Computed values

1. wurtzite ZnS with Cd on 41.7% of the cation sites, stress-free, one quasi-random Zn28Cd20S48 cell: r2SCAN+rVV10 effective coordination number of Zn 4.0, mean bond length of Zn 2.343 Å, effective coordination number of Cd 4.0, mean bond length of Cd 2.515 Å, effective coordination number of S 3.9, mean bond length of S 2.399 Å
2. Be-doped layered hexagonal ZnO (25% of cation sites, layers held flat), clamped to the wurtzite phase's (0001) plane at -2% biaxial strain, one quasi-random Zn36Be12O48 cell: r2SCAN+rVV10 effective coordination number of Zn 3.5, mean bond length of Zn 1.900 Å, effective coordination number of Be 3.0, mean bond length of Be 1.542 Å, effective coordination number of O 2.6, mean bond length of O 1.727 Å
3. Cd-doped layered hexagonal ZnO (25% of cation sites, layers held flat), clamped to the wurtzite phase's (0001) plane at +3% biaxial strain, one quasi-random Zn36Cd12O48 cell: r2SCAN+rVV10 effective coordination number of Zn 3.6, mean bond length of Zn 1.958 Å, effective coordination number of Cd 4.4, mean bond length of Cd 2.188 Å, effective coordination number of O 3.6, mean bond length of O 1.999 Å
4. NaCl-type ZnO with Al on 4.17% of cation sites, compensated by 2.08% cation-site vacancies, stress-free, one quasi-random Zn45Al2O48 cell: r2SCAN+rVV10 effective coordination number of Zn 5.9, mean bond length of Zn 2.121 Å, effective coordination number of Al 5.9, mean bond length of Al 1.941 Å, effective coordination number of O 5.7, mean bond length of O 2.110 Å